Calculated properties

* Y8Ti (space group I4/mmm), (100) surface, 10.4 Å film: r²SCAN+D3(BJ)-ATM+SOC (remark: doubtful: it includes the strain energy of another functional's geometry) surface energy 1.22 J/m2
* ScNbSi(001) surface (space group P4/nmm), d_slab = 14.6 Å: TASK calculated band gap 0.00 eV
* Au8Ag (space group I4/mmm): MS0 density of states within about 0.2 eV of the Fermi level 0.289 states/eV per atom
* MgHfZn11 (space group P-1), Ag on the Zn site (Ag(Zn)) (site 5 of 7), substitution level 1/22: HSE06 substitution energy 0.04 eV
* Mg2Ru2Sn(100) surface (space group P4/mbm), d_slab = 6.6 Å: r²SCAN surface energy 1.55 J/m2
* PdCo2Ta4Se12, neutral missing Se atom (V(Se)) (site 6 of 6) in a sheet, 38-atom host supercell: HISS electron affinity 5.65 eV
* La5Si2Te (space group Fmmm), neutral Si-on-Te antisite, 32-atom cell, from the pure elements: HSE06 (remark: doubtful: it includes the strain energy of another functional's geometry) defect formation energy 1.27 eV
* CoGa2(010) surface (space group Cmcm), d_slab = 12.6 Å: vdW-DF (remark: doubtful: it includes the strain energy of another functional's geometry) surface energy 1.06 J/m2
* ScPdCuSn(110) surface (space group F-43m), d_slab = 4.5 Å: PBEsol density of states within about 0.2 eV of the Fermi level 0.611 states/eV per atom
* ScTi4Rh5 (space group P4/mmm), neutral Ti-on-Rh antisite (Ti(Rh)) (site 2 of 3), 40-atom host supercell: r²SCAN mean outward shift of the defect site's first shell of neighbours 0.014 Å, largest shift of a host atom 0.251 Å
* IrNi3Ge2 (space group Pmc21): r²SCAN+rVV10 density of states within about 0.4 eV of the Fermi level 0.383 states/eV per atom
* LaNiAu2(001) surface (space group Cmcm), d_slab = 7.5 Å: r²SCAN mean distance to the nearest neighbour 2.624 Å, distance between the film's outermost nuclei 6.395 Å, shortest distance between two atoms 2.568 Å
* Sc6Ru5Ag (space group Immm): WC (remark: doubtful: it includes the strain energy of another functional's geometry) energy of formation -0.55 eV/atom
* Cd2HgS3 (space group Cmc21): r²SCAN volume 25.7 Å³/atom
* Nb4W3 (space group R-3m), Mo substituting for Nb (next to 5 Nb and 3 W), 1 in 16: r²SCAN density of states within about 0.4 eV of the Fermi level 0.761 states/eV per atom
* BaCa2ZnSe4 (space group Cmcm), neutral Ca-on-Zn antisite (Ca(Zn)), 32 atoms per supercell, pure elements as reference: HSE06 (remark: doubtful: it includes the strain energy of another functional's geometry) defect formation energy -1.25 eV